DFT results

With B3LYP-D4/C-PCM with no outer waters, we obtain for aqueous [Mn(H3SiO4)(H2O)5]²⁺ (octahedral, quintet, ligand bound by 1 O, protonated at O ×3; ligand, in any protonation state: silicate) a Mn–O bond distance to the ligand of 1.796 angstrom, a shortest Mn–O(aqua) bond length of 1.987 angstrom and a longest Mn–O(aqua) distance of 2.180 angstrom.